Ni/V(110), single adatom at a close-packed step was studied in transition-state theory on r2SCAN+rVV10 with PBEsol's prefactor (remark: this method missed its lab check on barriers; the adatom is metastable, as it's lower once it enters or rearranges the surface), where its step-down hop rate per path at 25 °C equals 2.6e-11 s⁻¹, its step-down hop rate per path at 100 °C equals 1.1e-06 s⁻¹, its step-down hop rate per path at 250 °C equals 0.19 s⁻¹ and its step-down hop rate per path at 400 °C equals 160 s⁻¹.

Within transition-state theory on RPBE, a lone Mg adatom at a square-microfaceted A step on Co(0001) (remark: the same calculation in r2SCAN+rVV10 missed its lab check on barriers) is found to have a step-down hop rate per path at 25 °C of 6500 s⁻¹, a step-down hop rate per path at 100 °C of 330000 s⁻¹, a step-down hop rate per path at 250 °C of 3e+07 s⁻¹ and a step-down hop rate per path at 400 °C of 3.6e+08 s⁻¹.